1. VMnIrNi in Pmmm: r2SCAN+rVV10 (remark: doubtful) density of states within about 0.2 eV of the Fermi level 0.787 states/eV per atom, mean Fermi velocity 3.248 10⁵ m/s, spin polarisation near the Fermi level -33.93 %, largest spin moment on one atom 3.355 μB
2. YZrNi4Ga2 in P-6m2: r2SCAN+rVV10 density of states within about 0.2 eV of the Fermi level 0.643 states/eV per atom